Computed values

Calculations on the aqueous cleavage of the Si-F bond of Si(OSiH3)3-F (a cluster model of fluorinated SiO2) by water (helped by NH4⁺) (with 3 extra explicit water molecules and 1 M etchant, via an associative route) with ωB97M-V/SMD//B3LYP-D4 (remark: this method missed its lab check) yield an electronic energy of the reactant complex relative to the isolated reactants of -31.1 kJ mol⁻¹, an electronic energy of the first transition state (Si-O bond formation) relative to the separated reactants of -17.4 kJ mol⁻¹, an electronic energy of formation of the first intermediate (adduct) from the isolated reactants of -28.7 kJ mol⁻¹, an electronic energy of TS2 (H transfer) relative to the separated reactants of -13.4 kJ mol⁻¹, a ΔE_elec of INT2 (adduct) vs. separated reactants of -17.3 kJ mol⁻¹ and a third-step (Si–F bond scission) transition-state electronic energy relative to the reactants at infinite separation of 6.1 kJ mol⁻¹.

Calculations on the Si-N bond-breaking reaction in wet etching of silicon nitride by aqueous HF plus H3O⁺ (cluster model Si(NH2)2(OH)-NHSiH3) (3 more waters included explicitly, 1 mol dm⁻³ etchant with its components already associated, proceeds associatively) with ωB97M-V/SMD//B3LYP-D4 (remark: this method missed its lab check) yield an electronic energy of the reactant complex relative to the isolated reactants of -102.0 kJ mol⁻¹, a ΔEel(separated reactants → TS1, Si–F formation + H transfer) of -83.2 kJ mol⁻¹, an electronic energy of formation of the first intermediate (adduct) from the isolated reactants of -143.9 kJ mol⁻¹, an electronic energy of the transition state involving 2 hydrogen transfers (TS2) referenced to the infinitely separated reactants of -142.9 kJ mol⁻¹, a ΔE_elec of INT2 (adduct) vs. separated reactants of -198.5 kJ mol⁻¹ and a ΔEel(TS3, Si–O formation) vs. separated reactants of -162.8 kJ mol⁻¹.

With ωB97M-V/SMD//B3LYP-D4, we obtain for the aqueous cleavage of the Si-O bond of Si(OPO(OH)2)(OSiH3)2-OSiH3 (a cluster model of SiO2) by H3PO4 (with 3 extra explicit water molecules and 1 M etchant, via an associative route) (remark: this method missed its lab check) an electronic energy of the reactant complex relative to the isolated reactants of -77.7 kJ mol⁻¹, a ΔEel(separated reactants → TS1, Si–O formation + H transfer) of -44.7 kJ mol⁻¹, an electronic energy of formation of the first intermediate (adduct) from the isolated reactants of -52.1 kJ mol⁻¹, an electronic energy of TS2 (H transfer) relative to the separated reactants of -39.3 kJ mol⁻¹, a ΔE_elec of INT2 (adduct) vs. separated reactants of -41.6 kJ mol⁻¹ and an IM3 adduct electronic energy (vs. free reactants) of -47.6 kJ mol⁻¹.